AlN(0001), with three F for every four top Al atoms, Cl atom (bonded to Si, and to Al of the surface; one of 2 alike) of intact adsorbed SiH2Cl2, coverage 1.00 per nm² by HSE06 ΔSCF on r²SCAN+rVV10 geometries (remark: its lab check passed, but had no case like this; the slab has an unscreened polarization field; the slab's own field lowers the top's lines by roughly 0.55 eV against the substrate's; at best metastable, as a reacted form is lower; a bond of the surface opens) → core-level Cl 2p3/2 binding energy (from the vacuum level of the adsorbate-free surface, calibrated to one measured line) 206.85 eV
bare GaAs(110), Cl atom (bonded to B; Cl-B 1.80 Å) of intact adsorbed BCl3, coverage 0.74 per nm² by PBEsol ΔSCF on r²SCAN+rVV10 geometries (remark: its lab check passed, but had no case like this) → core-level Cl 2p3/2 binding energy (from the vacuum level of the adsorbate-free surface, calibrated to one measured line) 204.13 eV
pristine (0001) facet of hexagonal-phase La2O3, Cl atom (in Cl3Si; bonded to Si, and to La of the surface; one of 3 alike) of reacted SiCl4 (split into Cl3Si (on La and O) and Cl (on La)), coverage 0.83 × 10¹⁴ cm⁻² by PBEsol ΔSCF on r²SCAN+rVV10 geometries (remark: its lab check passed, but had no case like this; other products may be lower; a little less sure, as it converged slowly) → core-level Cl 2p3/2 binding energy (from the vacuum level of the adsorbate-free surface, calibrated to one measured line) 205.24 eV
pristine CoSi2(111) terminated by a complete Si–Co–Si triple layer, Cl atom (bonded to Mo, and to Si and Co of the surface; one of 2 alike) of intact adsorbed MoCl5, coverage 0.91 × 10¹⁴ cm⁻² by r²SCAN ΔSCF on r²SCAN+rVV10 geometries (remark: its lab check passed, but had no case like this; at best metastable, as a reacted form is lower) → core-level Cl 2p3/2 binding energy (from the Fermi level, calibrated to one measured line) 198.83 eV